{"compound": "CoPt2Zr", "space_group": "I4/mmm", "system": "neutral missing Zr atom, relative to the pure elements, supercell of 36 atoms", "method": "r2SCAN+rVV10", "remark": "doubtful: it includes the strain energy of another functional's geometry", "defect formation energy [eV]": 4.86}